G₀W₀@r²SCAN, with spin-orbit coupling where it matters, at 300 K gives Ag2 Cd1 S4 Si1 in #33 a density-of-states mass of the electrons by G0W0 of 0.22 mₑ.
r2SCAN gives In1 Mg2 N1 in #194 a density of 4.34 g/cm³, an energy above competing phases of 52 meV/atom, a cohesive energy of 3.22 eV/atom and a states at Fermi level of 0.26 per eV per atom.
r2SCAN predicts that Ni5Ru2 in C2/c (remark: the magnetic order is undecided) has a net magnetic moment of 0.57 μB/atom.
HSE06+D3 predicts that Ag3 As1 S4 in #31 has a formation energy of -0.13 eV/atom.